Computed values

We ran r²SCAN on hexagonal Ti₂SbS [P6₃/mmc, hexagonal] and found that its resistivity at 300 K of a square wire 8 nm wide in r2SCAN is 51.5 μΩ cm.
When tetragonal ThCu₂Si₂ [I4/mmm, tetragonal] is calculated with r²SCAN, the resistivity at 300 K of a square wire 8 nm wide in r2SCAN is 46.3 μΩ cm.
When hexagonal ThIrSb [P6₃mc, hexagonal] is calculated with r²SCAN, the resistivity at 300 K of a square wire 8 nm wide in r2SCAN is 130.8 μΩ cm.
We ran r²SCAN on trigonal CaLa₂SbPo₂ [P3̄m1, trigonal] and found that its resistivity at 300 K of a square wire 8 nm wide in r2SCAN is 57.9 μΩ cm.